Calculated properties

Q: What does vdW-DF-cx give for LiLaSb2O7 (space group No. 119) ((001)-plane biaxial strain: -4.5%)?
A: The calculated minimum vertical band gap is 0.717 eV.

Q: What does PBE0@PBE give for ordered Ba0.5Sr0.5HfO3 (space group No. 25)?
A: The calculated minimum vertical band gap is 6.173 eV.

Task: estimate the r2SCAN+rVV10 result for ordered W0.5Mo0.5O3 (space group No. 38) ((001)-plane biaxial strain: +3%).
Answer: calculated minimum vertical band gap 1.035 eV

Q: What does r2SCAN give for potassium cadmium phosphide (K4CdP2) (space group No. 166)?
A: The calculated minimum vertical band gap is 1.204 eV.

Task: estimate the r2SCAN+D4 result for InGaP2 (space group Cm) (+1.5% uniaxial strain along [100]).
Answer: calculated minimum vertical band gap 1.058 eV
In the lab, unstrained Ga0.5In0.5P (alloy, F-43m) shows a band gap of 1.92 eV (298 K, totally disordered alloy, near 1:1 Ga:In).

Task: estimate the HSE06 result for a 2D sheet of gallium phosphide (GaP).
Answer: calculated minimum vertical band gap 3.075 eV

Q: What does B3LYP give for chalcopyrite CdSiAs2 ((001)-plane biaxial strain: +1.5%)?
A: The calculated minimum vertical band gap is 1.286 eV.
Experimentally, unstrained CdSiAs2 (chalcopyrite, I-42d) has a band gap of 1.6 eV (298 K).

Task: estimate the HSE06 result for GeSiO4 (space group Pmmm).
Answer: calculated minimum vertical band gap 5.067 eV

Q: What does PBE0 give for 2H-WSe2 (space group P63/mmc) (+1% biaxial strain in the (0001) plane)?
A: The calculated minimum vertical band gap is 2.758 eV.
As measured, unstrained WSe2 (2H, P63/mmc) has a smallest direct gap of 1.71 eV (77 K, A exciton transition energy, exciton binding not added).

Q: What does HSE06@PBE give for InAlN2 (space group P-4m2)?
A: The calculated minimum vertical band gap is 2.068 eV.
In experiments on Al0.5In0.5N (alloy, wurtzite, P63mc), the optical gap is 2.56 eV (film, sputtered on sapphire, degenerate n-type 10^20-10^21 cm-3, Burstein-Moss shifted).

Task: estimate the PBE result for hafnium zirconium oxide (Hf2ZrO6) (space group No. 164) (at 5 GPa).
Answer: calculated minimum vertical band gap 3.734 eV

Q: What does PBE give for LiNiO6Cl (space group P312)?
A: The calculated minimum vertical band gap is 1.248 eV.

Task: estimate the HSE06@PBE result for wurtzite ZnO (-1.6% [1-100] uniaxial strain).
Answer: calculated minimum vertical band gap 2.438 eV
Experimentally, unstrained ZnO (wurtzite, P63mc) has a band gap of 3.44 eV (direct, low temperature).

Q: What does HSE06 give for a 2D sheet of Hf3S2Te3Se (remark: doubtful: the step to a band edge, which was taken from another method's bands, may not hold here)?
A: The calculated minimum vertical band gap is 1.525 eV.

Task: estimate the HSE06 result for CsCu3S2 (space group C2/m).
Answer: calculated minimum vertical band gap 1.802 eV

Task: estimate the PW91 result for ordered K0.5Li0.5HTe (space group No. 6) (+1.6% [001] uniaxial strain).
Answer: calculated minimum vertical band gap 2.312 eV

Q: What does HSE06@PBE give for strontium hafnium tin oxide (Sr3Hf2SnO9) (space group No. 123)?
A: The calculated minimum vertical band gap is 5.078 eV.

Task: estimate the LDA result for HgMg2SeTe2 (space group No. 156).
Answer: calculated minimum vertical band gap 0.276 eV

Q: What does r2SCAN+rVV10 give for Y2HfSiO7 (space group Cm)?
A: The calculated minimum vertical band gap is 5.243 eV.

Q: What does GLLB-SC give for a 2D sheet of BiSbSe3?
A: The calculated minimum vertical band gap is 1.709 eV.

Q: What does HSE06 give for zinc tin oxide (ZnSn3O4) (space group No. 99)?
A: The calculated minimum vertical band gap is 1.853 eV.

Q: What does TPSS give for MgSn2TeO6 (space group Fm-3m) (on the lattice of MgPb2TeO6)?
A: The calculated minimum vertical band gap is 2.264 eV.

Q: What does HSE06@PBE give for ordered SnS1.5Se0.5 (space group No. 44) (-1.2% [100] uniaxial strain)?
A: The calculated minimum vertical band gap is 1.344 eV.

Task: estimate the GW (G0W0 from PBE) result for BiF3 (space group Fm-3m).
Answer: calculated minimum vertical band gap 5.878 eV